bare W(110) surface, reaction Ru(acac)3 → C15H20O6Ru* + H* (by C-H scission; Ru(acac)3 = tris(acetylacetonato)ruthenium), in-plane cell area 1.48 nm²
functional: RPBE//r2SCAN+rVV10
remark: r2SCAN+rVV10 missed its lab check on barriers; a lower path may exist; crowded by its periodic images
transition-state energy (relative to the separated reactants): -0.70 eV

wurtzite ZnO(0001) surface hydroxylated with 5.6 OH/nm² at bridging sites, reaction [C6H6N]* + MoO2Cl2 → Cl* + [C6H6N]MoO2Cl at a full inhibitor layer of aniline (bound by aniline + OH* → C6H6N* + H2O; 4.9 per nm²), less one molecule per cell,, cell footprint 1.44 nm², gas pressure set to 10 Pa
functional: transition-state theory on optB88-vdW//r2SCAN+rVV10
remark: not checked against measurements; an unconfirmed saddle; the polar slab has an unscreened field; with estimated vibrations
log10 of the net rate per site in s⁻¹, ignoring competing reactions (250 °C): 2.0
log10 of the net rate per site in s⁻¹, ignoring competing reactions (400 °C): 1.3
log10 of the net rate per site in s⁻¹, ignoring competing reactions (550 °C): 0.8

amorphous Si3N4 with 4.3 F and 4.3 NH per nm², reaction N-H* + Ru(EtCp)2 → N-Ru(EtCp)* + EtCpH (Ru(EtCp)2 = bis(ethylcyclopentadienyl)ruthenium), 1.16 nm² cell, gas at 10 Pa
functional: transition-state theory on optB88-vdW//r2SCAN+rVV10
remark: r2SCAN+rVV10 missed its lab check on sticking probabilities; crowded by its periodic images; its edge-sharing tetrahedra may be unusually reactive; one patch of a glass that a learned potential made; the slab has a lower form
Arrhenius activation energy of the reaction from the adsorbed state (250 °C): 2.31 eV
log10 of the rate constant of the reaction from the adsorbed state in s⁻¹ (250 °C): -9.4
log10 of the forward rate per site in s⁻¹, ignoring the reverse reaction (250 °C): -13.3

bare Ru(0001) versus α-cristobalite SiO2(101) with 4.9 Si-H per nm², initial uptake of (1-ethyl-1,4-cyclohexadiene)(ethylbenzene)ruthenium with no inhibitor, precursor partial pressure 10 Pa
functional: transition-state theory on rev-vdW-DF2//r2SCAN+rVV10 (no better than guessing on published processes)
remark: this method missed its lab check on sticking probabilities; first steps on ideal surfaces, not a film's selectivity; this approach missed its lab check on selectivity; uptake on H-terminated cristobalite is rough; uptake on Ru(0001) may be too high
log10 of the uptake rate on Ru(0001) over that on H-terminated cristobalite (250 °C): 14.7
log10 of the uptake rate on Ru(0001) over that on H-terminated cristobalite (350 °C): 13.1

amorphous Al₂O₃ surface with an OH density of 7.2 nm⁻², reaction O-[C8H11O2Si]* + MoO2Cl2 → O-MoOCl2(O[C8H11O2Si])* at a full inhibitor layer of trimethoxy(phenyl)silane (bound by SiPh(OMe)3 + H* → SiC8H11O2* + CH4O; 1.8 per nm²), in-plane cell area 1.11 nm²
functional: ωB97M-V//r2SCAN+rVV10
remark: not checked against measurements; one patch of a glass that a learned potential made; the slab has a lower form
reaction energy (from the separated reactants to the adsorbed products): -1.03 eV

(1̄11) facet of monoclinic HfO₂ bearing 2.3 terminal and 6.9 bridging chlorine atoms per square nanometer, aniline adsorbed, cell footprint 1.31 nm², gas pressure set to 10 Pa
functional: transition-state theory on r2SCAN+rVV10
remark: not checked against measurements; includes the strain of a crowded layer
log10 of the equilibrium fractional coverage by the intact molecule, ignoring reactions (250 °C): -7.5

bare Mo(110) surface, reaction [C6H12BO2]* + MoCl5 → Cl* + [C6H12BO2]MoCl4* at a full inhibitor layer of pinacolborane (bound by HBpin → BC6H12O2* + ½ H2; 2.6 per nm²), cell footprint 1.54 nm², gas pressure set to 10 Pa
functional: transition-state theory on r2SCAN+rVV10
remark: not checked against measurements; each molecule is taken to wait as the bound ion; from a constrained structure, not a true saddle; the adsorbed precursor is ionized, so this holds only at about one per cell; the top is only an upper limit; the top may be a constrained point on the way into the layer; with estimated vibrations
log10 of the net rate per site in s⁻¹, ignoring competing reactions (250 °C): 3.3
log10 of the net rate per site in s⁻¹, ignoring competing reactions (400 °C): 4.0
log10 of the net rate per site in s⁻¹, ignoring competing reactions (550 °C): 3.6

bare Cu(111) surface, reaction Ta(NMe2)5 → Ta(NMe2)4* + NMe2* (Ta(NMe2)5 = pentakis(dimethylamido)tantalum) at a full inhibitor layer of aniline (bound by aniline → C6H6N* + ½ H2; 5.4 per nm²), in-plane cell area 1.48 nm²
functional: rev-vdW-DF2//r2SCAN+rVV10
remark: not checked against measurements; a higher saddle may lie on the way; a surface atom is drawn up, over an unknown barrier; an unconfirmed saddle
transition-state energy (relative to the separated reactants): 2.06 eV
activation barrier (from the adsorbed state): 2.62 eV
shift of the transition-state energy by the inhibitor (inhibited less uninhibited surface, each at its best site): 1.69 eV

amorphous MoO3 with 4.1 OH per nm² (a model of molybdenum's native oxide), H2O adsorbed on a full inhibitor layer of ethanol (bound by EtOH + OH* → C2H5O* + H2O; 3.4 per nm²), 1.46 nm² cell, gas at 10 Pa
functional: transition-state theory on ωB97M-V//r2SCAN+rVV10
remark: r2SCAN+rVV10 missed its lab check on layers' densities and losses; one patch of a glass that a learned potential made
log10 of the equilibrium fractional coverage by the intact molecule, ignoring reactions (250 °C): -8.8

Si₀.₅Ge₀.₅(100) whose mixed Si-Ge dimers bear OH on Si and H on Ge, on alternating sides of the row, reaction Ge-H* + Ru(EtCp)2 → Ge-Ru(EtCp)* + EtCpH (Ru(EtCp)2 = bis(ethylcyclopentadienyl)ruthenium) at a full inhibitor layer of (dimethylamino)trimethylsilane (bound by SiMe3(NMe2) + H* → SiC3H9* + C2H7N; 3.3 per nm²), less one molecule per cell,, in-plane cell area 1.22 nm²
functional: optB88-vdW//r2SCAN+rVV10
remark: not checked against measurements; a higher saddle may lie on the way; from a constrained structure, not a true saddle; one random arrangement of the alloy
transition-state energy (relative to the separated reactants): 2.37 eV
activation barrier (from the adsorbed state): 3.60 eV
shift of the transition-state energy by the inhibitor (inhibited less uninhibited surface, each at its best site): 1.65 eV

H-capped germanium (100)-(2×1) surface, one H on each atom of the dimers, SiCl4 adsorbed, in-plane cell area 1.28 nm²
functional: transition-state theory on ωB97M-V//r2SCAN+rVV10
remark: not checked against measurements
log10 of the rate constant of molecular desorption in s⁻¹ (150 °C): 11.7
log10 of the rate constant of molecular desorption in s⁻¹ (250 °C): 12.5
log10 of the rate constant of molecular desorption in s⁻¹ (350 °C): 13.0

hydroxylated monoclinic ZrO2(-111), with 4.5 bridging OH per nm², reaction [C2H5O]* + Ru(tmm)(CO)3 → [C2H5O]Ru(tmm)(CO)2* + CO (Ru(tmm)(CO)3 = tricarbonyl(trimethylenemethane)ruthenium) at a full inhibitor layer of ethanol (bound by EtOH + OH* → C2H5O* + H2O; 4.5 per nm²), 1.33 nm² cell
functional: HSE06-D3(BJ)//r2SCAN+rVV10
remark: not checked against measurements; an unconfirmed saddle
transition-state energy (relative to the separated reactants): 1.69 eV
activation barrier (from the adsorbed state): 2.26 eV

α-cristobalite SiO2(101) with 4.9 NH2 per nm², reaction N-H* + Hf(MeCp)2Me(OMe) → N-Hf(MeCp)2(OMe)* + CH4 (Hf(MeCp)2Me(OMe) = methoxo(methyl)bis(methylcyclopentadienyl)hafnium), 1.63 nm² cell, gas at 10 Pa
functional: transition-state theory on HSE06-D3(BJ)//r2SCAN+rVV10
remark: r2SCAN+rVV10 missed its lab check on sticking probabilities; the slab has a lower form; the surface is metastable, as it has a lower form; with estimated vibrations
log10 of the net rate per site in s⁻¹, ignoring competing reactions (150 °C): -8.9
log10 of the net rate per site in s⁻¹, ignoring competing reactions (250 °C): -8.1
log10 of the net rate per site in s⁻¹, ignoring competing reactions (350 °C): -7.5
log10 of the net rate per site in s⁻¹, ignoring competing reactions (450 °C): -7.0

bare Ru(0001) surface, HfCl4 adsorbed on a full inhibitor layer of 1,3-diisopropylimidazol-2-ylidene (bound by IiPr → C9H15N2* + ½ H2; 1.9 per nm²), less one molecule per cell,, in-plane cell area 1.57 nm²
functional: transition-state theory on optB88-vdW//r2SCAN+rVV10
remark: not checked against measurements; with estimated vibrations
Arrhenius activation energy of molecular desorption (250 °C): 2.77 eV
log10 of the rate constant of molecular desorption in s⁻¹ (150 °C): -15.4
log10 of the rate constant of molecular desorption in s⁻¹ (250 °C): -9.1
log10 of the rate constant of molecular desorption in s⁻¹ (350 °C): -4.8

bare TiN(100), reaction Co(CO)3(NO) → O* + C3CoNO3*, 1.16 nm² cell, gas at 10 Pa
functional: transition-state theory on optB88-vdW//r2SCAN+rVV10
remark: r2SCAN+rVV10 missed its lab check on sticking probabilities; its electronic state is in doubt; other bonds change too; the adsorbed molecule has a nearly broken bond
log10 of the net rate per site in s⁻¹, ignoring competing reactions (150 °C): 4.3
log10 of the net rate per site in s⁻¹, ignoring competing reactions (250 °C): 4.2
log10 of the net rate per site in s⁻¹, ignoring competing reactions (350 °C): 4.2
log10 of the net rate per site in s⁻¹, ignoring competing reactions (450 °C): 4.2

wurtzite CoO(0001) with 5.7 bridging OH per nm² (a model of native cobalt oxide), reaction O-H* + HfCp(NMe2)3 → O-Hf(NMe2)3* + CpH (HfCp(NMe2)3 = (cyclopentadienyl)tris(dimethylamido)hafnium), in-plane cell area 1.40 nm²
functional: rev-vdW-DF2//r2SCAN+rVV10
remark: r2SCAN+rVV10 missed its lab check on barriers; a higher saddle may lie on the way; a lower path may exist; includes a rearrangement of the surface; this method nearly closes the oxide's gap
activation barrier (from the adsorbed state): 0.84 eV